PBE predicts that KAgN₂O₄ [Cm] has a theoretical minimum direct energy gap of 2.175 eV.